amorphous HfO2 sandwiched between TiN(001) electrodes with 5.2 additional O atoms/nm², Hf atom (bonded to 7 O at 2.07 to 2.38 Å and 1 F at 2.61 Å; bonded to the added F; 3.4 Å into the amorphous HfO2 from the electrode's outer plane) at F on O's site (1.9 Å into the amorphous HfO2 from the electrode's outer plane) in a stack
functional: r2SCAN
remark: one small model of the interface; the stack has a lower, rebuilt form
topological (Bader) charge of Hf in the ground state: 2.76 e
electron gain Δn at the core-hole site (bands within ~1 eV of EF): 0.36

Pt in Fm-3m, Hf on Pt's site at the coherent twin boundary on (111)
functional: r2SCAN
Bader charge on Hf at the site closest to the fault plane: 2.00 e
nearest-neighbour distance of Hf at the site closest to the fault plane: 2.781 Å
hafnium Bader net charge away from the fault (bulk-like site): 2.00 e
nearest-neighbor distance of Hf far from the fault: 2.774 Å
relaxation volume far from the fault: 3.5 Å³

hafnium orthosilicate (HfSiO4) in #141, V_Hf, charge -2, atom: Hf with 7 O at 1.96 to 2.22 Å, 3.6 Å from the defect
functional: r2SCAN
QTAIM atomic charge of Hf in the ground state: 2.71 e
Bader charge difference Δq of Hf (defective minus pristine crystal): -0.03 e

monoclinic HfO2(001) sandwiched between TaN(001) electrodes, Hf atom (bonded to 6 O at 2.01 to 2.30 Å; 3.1 Å into the monoclinic HfO2(001) from the electrode's outer plane) in a stack
functional: r2SCAN
remark: one small model of the interface; the stack has a lower, rebuilt form
topological (Bader) charge of Hf in the ground state: 2.65 e
electron gain Δn at the core-hole site (bands within ~1 eV of EF): 0.73

hydroxylated monoclinic HfO2 (-111) facet with 2.3 terminal OH and 2.3 μ-OH groups per nm², surface Hf atom (bonded to 6 O, and to Cl of the adsorbate; 1.9 Å below the adsorbate-free surface's top heavy atom) beside intact adsorbed Cl2, coverage 0.76 per nm²
functional: r2SCAN on r2SCAN+rVV10 geometries
Q_Bader of Hf (ground state): 2.63 e
Bader charge on core-ionised Hf, counting the hole's positive charge: 2.76 e

a-SiO2 functionalized with OH at 4.1 groups/nm², Hf atom (in C11H24HfN3; bonded to 3 N and 5 C, and to O of the surface) of reacted HfCp(NMe2)3 (turned into C11H24HfN3 (with H from the slab, on O)), coverage 0.69 per nm²
functional: r2SCAN on r2SCAN+rVV10 geometries
remark: one small patch, and a learned potential made the glass; the surface is metastable, as it has a lower form; other products may be lower
Q_Bader of Hf (ground state): 2.38 e
Bader charge on core-ionised Hf, counting the hole's positive charge: 2.35 e
gain in QTAIM electron population of the adsorbate due to the core hole (exaggerates the charge transfer): 0.17

HfZrO4 in Pc, Al on Zr's site next to F on O's site, polar orthorhombic phase, Hf and Zr in alternate (001) planes, charge 0, on the O site with 2 Zr at 2.04 to 2.16 Å and 1 Hf at 2.13 Å, atom: Hf with 6 O at 2.01 to 2.19 Å and 1 F at 2.39 Å, 2.4 Å from the defect
functional: r2SCAN
QTAIM atomic charge of Hf in the ground state: 2.66 e
Bader charge difference Δq of Hf (defective minus pristine crystal): 0.00 e

clean (111) surface of iridium, Hf atom (in Cl3Hf; bonded to 3 Cl, and to 3 Ir of the surface) of the adsorbed product of the step HfCl4 → HfCl3* + Cl*, coverage 0.98 per nm²
functional: r2SCAN on r2SCAN+rVV10 geometries
remark: the product may have lower forms
Q_Bader of Hf (ground state): 2.13 e
Bader charge on core-ionised Hf, counting the hole's positive charge: 1.92 e
gain in QTAIM electron population of the adsorbate due to the core hole (exaggerates the charge transfer): 1.00

H-capped Si(111) with H bonded 1:1 to the top-layer Si atoms, Hf atom (in Cl3Hf; bonded to 3 Cl, and to Si of the surface) of the adsorbed product of the step Si-H* + HfCl4 → Si-HfCl3* + HCl, coverage 0.87 per nm²
functional: r2SCAN on r2SCAN+rVV10 geometries
remark: the product may have lower forms; less sure, as electrons probably drifted into a level that the hole pulls down
Bader charge on core-ionised Hf, counting the hole's positive charge: 1.82 e
gain in QTAIM electron population of the adsorbate due to the core hole (exaggerates the charge transfer): 0.74

clean (111) surface of rhodium, Hf atom (bonded to 4 Cl, and to 3 Rh of the surface) of intact adsorbed HfCl4, coverage 1.01 per nm²
functional: r2SCAN on r2SCAN+rVV10 geometries
Q_Bader of Hf (ground state): 2.12 e
Bader charge on core-ionised Hf, counting the hole's positive charge: 1.90 e
gain in QTAIM electron population of the adsorbate due to the core hole (exaggerates the charge transfer): 1.02

Mo in Im-3m, Hf on Mo's site at the coherent twin boundary on (112)
functional: r2SCAN
Bader charge on Hf at the site closest to the fault plane: 1.20 e
nearest-neighbour distance of Hf at the site closest to the fault plane: 2.791 Å
hafnium Bader net charge away from the fault (bulk-like site): 1.18 e
nearest-neighbor distance of Hf far from the fault: 2.775 Å
relaxation volume far from the fault: 4.2 Å³

hydroxylated α-Al2O3(0001) slab carrying 15.3 bridging OH groups per square nanometer of surface, Hf atom (bonded to 4 O, and to 3 O of the surface) of intact adsorbed Hf(OMe)4, coverage 0.73 per nm²
functional: r2SCAN on r2SCAN+rVV10 geometries
Q_Bader of Hf (ground state): 2.63 e
Bader charge on core-ionised Hf, counting the hole's positive charge: 2.75 e
gain in QTAIM electron population of the adsorbate due to the core hole (exaggerates the charge transfer): 0.23

β-Si3N4(0001) (6.0 NH2/nm², 6.0 NH/nm²), Hf atom (in Br3Hf; bonded to 3 Br, and to 4 N of the surface) of the adsorbed product of the step N-H* + HfBr4 → N-HfBr3* + HBr, coverage 0.67 per nm²
functional: r2SCAN on r2SCAN+rVV10 geometries
remark: the product may have lower forms; less sure, as electrons probably drifted into a level that the hole pulls down
Bader charge on core-ionised Hf, counting the hole's positive charge: 2.32 e
gain in QTAIM electron population of the adsorbate due to the core hole (exaggerates the charge transfer): 0.55

a-HfO2 with W(110) top and bottom electrodes, Hf atom (bonded to 4 O at 1.99 to 2.44 Å and 3 W at 2.92 to 3.69 Å; 2.7 Å into the amorphous HfO2 from the electrode's outer plane) in a stack
functional: r2SCAN
remark: one small model of the interface; the stack has a lower, rebuilt form
topological (Bader) charge of Hf in the ground state: 2.29 e
electron gain Δn at the core-hole site (bands within ~1 eV of EF): 0.62

bare CoSi2(111), ending in a Si-Co-Si trilayer, Hf atom (bonded to 4 N, and to 3 Co of the surface) of intact adsorbed Hf(NMe2)4, coverage 0.91 per nm²
functional: r2SCAN on r2SCAN+rVV10 geometries
Q_Bader of Hf (ground state): 2.16 e
Bader charge on core-ionised Hf, counting the hole's positive charge: 1.86 e
gain in QTAIM electron population of the adsorbate due to the core hole (exaggerates the charge transfer): 1.09

copper (Cu) in #225, Hf_Cu
functional: r2SCAN
Bader charge on Hf: 1.57 e
magnetic moment on the Hf atom: 0.0 Bohr magnetons
relaxation volume: 10.8 Å³
minimum Hf-Cu distance: 2.62 Å

one Hf atom on a suspended graphene membrane with two adjacent carbon atoms missing, where it lands
functional: r2SCAN+rVV10
Bader charge on the Hf atom: 2.00 e
Hirshfeld moment on Hf: 0.00 Bohr magnetons
total magnetic moment: 0 Bohr magnetons
minimum Hf–C distance: 2.14 Å

AlN(10-10), with one OH on each top Al and one H on each top N, Hf atom (in Cl3Hf; bonded to 3 Cl, and to 2 O of the surface) of the adsorbed product of the step O-H* + HfCl4 → O-HfCl3* + HCl, coverage 1.08 per nm²
functional: r2SCAN on r2SCAN+rVV10 geometries
remark: the surface is metastable, as it has a lower form; the product may have lower forms
Q_Bader of Hf (ground state): 2.45 e
Bader charge on core-ionised Hf, counting the hole's positive charge: 2.52 e
gain in QTAIM electron population of the adsorbate due to the core hole (exaggerates the charge transfer): 0.33

gaseous hafnium tetrabromide (HfBr4), Hf atom (bonded to 4 Br), isolated molecule
functional: r2SCAN on r2SCAN+rVV10 geometries
Q_Bader of Hf (ground state): 2.15 e
Bader charge on core-ionised Hf, counting the hole's positive charge: 2.04 e

Ru(0001), with a quarter layer of O in hcp hollows (2×2), Hf atom (bonded to 4 Br, and to O and 2 Ru of the surface) of intact adsorbed HfBr4, coverage 0.99 per nm²
functional: r2SCAN on r2SCAN+rVV10 geometries
remark: partly dissociated, with a bond stretched by over 18%; a bond of the surface opens
Q_Bader of Hf (ground state): 2.14 e
Bader charge on core-ionised Hf, counting the hole's positive charge: 1.89 e
gain in QTAIM electron population of the adsorbate due to the core hole (exaggerates the charge transfer): 1.06

ZnO(10-10) (wurtzite, clean surface), Hf atom (in Cl3Hf; bonded to 3 Cl, and to 2 O of the surface) of the adsorbed product of the step HfCl4 → HfCl3* + Cl*, coverage 0.75 per nm²
functional: r2SCAN on r2SCAN+rVV10 geometries
remark: the product may have lower forms; less sure, as electrons probably drifted into a level that the hole pulls down
Bader charge on core-ionised Hf, counting the hole's positive charge: 2.47 e
gain in QTAIM electron population of the adsorbate due to the core hole (exaggerates the charge transfer): 0.52

lone hafnium atom on a free-standing one-layer 1T-HfS2 membrane with one missing S atom in the top face, where it lands from above
functional: r2SCAN+rVV10
Bader charge on the Hf atom: 0.87 e
Hirshfeld moment on Hf: 0.00 Bohr magnetons
total magnetic moment: 0 Bohr magnetons
minimum Hf–S distance: 2.43 Å
shortest Hf–Hf interatomic distance: 2.94 Å

amorphous HfO2 between Ti3AlC(001) electrodes, Hf atom (bonded to 8 O at 2.03 to 2.73 Å; 5.3 Å into the amorphous HfO2 from the electrode's outer plane) in a stack
functional: r2SCAN
remark: one small model of the interface; the stack's own moments are left out
topological (Bader) charge of Hf in the ground state: 2.69 e

one Hf atom on a perfect, vacancy-free 1T-PtSe2 ML sheet (freestanding), where it lands
functional: r2SCAN+rVV10
Bader charge on the Hf atom: 2.05 e
Hirshfeld moment on Hf: 0.00 Bohr magnetons
total magnetic moment: 0 Bohr magnetons
minimum Hf–Pt distance: 2.50 Å
minimum Hf–Se distance: 2.56 Å